First-principles data

AgCuAl2Te4 (space group No. 82) | r2SCAN+rVV10 | mass density 5.34 g/cm^3 | formation energy with respect to competing phases 6 meV per atom | E_coh 3.48 eV per atom